When CuZn10InS12 (P31m) is calculated with r2SCANh, the theoretical energy gap including spin-orbit interaction is 1.51 eV, the mass density is 4.22 g/cm^3 and the energy above the lowest-energy combination of other phases is 29 meV per atom.
We ran HSE06 hybrid DFT on Pb18Ti5WO36 (Cm) and found that its theoretical energy gap including spin-orbit interaction is 1.06 eV.
When Ba6V3SbO16 (R3m) is calculated with HSE06 hybrid DFT, the theoretical energy gap including spin-orbit interaction is 5.41 eV.
When CaAlSnN3 (Cc) is calculated with HSE06 hybrid DFT, the theoretical energy gap including spin-orbit interaction is 3.21 eV and the energy above the lowest-energy combination of other phases is 13 meV per atom.
When Ba4PbMo5O10F20 (P1) is calculated with HSE06 hybrid DFT, the theoretical energy gap including spin-orbit interaction is 4.71 eV.
We ran HSEsol on Ba23HgSb8(BO3)8 (P3m1) and found that its theoretical energy gap including spin-orbit interaction is 0.57 eV, its mass density is 5.09 g/cm^3 and its energy above the lowest-energy combination of other phases is 46 meV per atom.
We ran PBE0 on CsK5B12O20Br2 (Pm) and found that its theoretical energy gap including spin-orbit interaction is 6.92 eV and its mass density is 2.88 g/cm^3.
When V14Mo14O76Te (R3) is calculated with HSE06 hybrid DFT, the theoretical energy gap including spin-orbit interaction is 1.06 eV.